According to PBEsol on HSE06 geometries, the vacancy-Al pair (VO–AlTi) in rutile (TiO2) (charge 0, spin 1/2, about C1 symmetry, nucleus: Ti with 6 O at 1.99 to 2.08 Å, with the most spin) (remark: hardly checked against measurements for such a metal; the orbital term is left out, and may be large) has a dipolar hyperfine constant T for ⁴⁷Ti (A∥ = a_iso + 2T) of 7.22 MHz.